[DFT-PBEsol] GaAl4P2Sb3 (Cm), (010) surface, 4.2 Å film: E_vac − E_CBM = 3.79 eV
[HSE06+D3] TiSn2S6 (R-3), freestanding sheet, 1 layer: E_vac − E_CBM = 5.94 eV
[DFT-PBEsol] silver monochloride (100) (P4_2/mnm), 3.5 Å film: E_vac − E_CBM = 3.76 eV [measured: AgCl (Fm-3m): electron affinity = 3 eV]
[DFT-r2SCAN] TlGeSbBr6 (11-20) (P312), 3.6 Å film: E_vac − E_CBM = 4.27 eV
[DFT-HSE06] strontium dioxide (001) (Immm), 9.7 Å film: E_vac − E_CBM = 0.72 eV
[LAK] SrBi2O4 (R-3m), freestanding sheet, 1 layer: E_vac − E_CBM = 1.31 eV
[HISS+SOC] ULa2O6 (11-20) (P-3m1), 5.9 Å film: E_vac − E_CBM = 2.67 eV
[TM] HfZrTi2S8, sheet: E_vac − E_CBM = 5.58 eV